First-principles data

When HfO2: the (−111) surface of monoclinic HfO2 with 1 Cl, 1 O and 3 H added, structure 053d66 is calculated with PBEsol, the relative energy (starting structure = 0) is -4.87 eV.
When CdPt2Sr2 (Immm) is calculated with r2SCAN, the density ρ is 9.03 g cm⁻³, the formation energy with respect to competing phases is 1 meV per atom, the crystal binding energy relative to isolated atoms is 4.01 eV/atom and the Fermi-level density of states is 0.45 per eV per atom.
We ran HSE06 on Na4MgHgF8 (Immm) and found that its computed lowest direct bandgap is 5.07 eV.
We ran HSE06 on TlO4N (Pcca) and found that its computed lowest direct bandgap is 1.42 eV.
We ran golden rule with model ε(q) on k·p from HSE with spin-orbit coupling, exact exchange interpolated by composition on Ga3InAs4 under +1.35% strain and found that its log10 of the direct hhe Auger coefficient is -28.12 cm⁶/s.
When ZnTi2N (P63/mmc) is calculated with r2SCAN, the volume is 13.0 Å3/atom.
We ran r2SCAN on TlCo2P2 (I4/mmm) and found that its magnetization M is 0.00 Bohr magnetons per atom.
When Ba3Sb2O3 (R-3) is calculated with r2SCAN, the volume is 32.0 Å3/atom.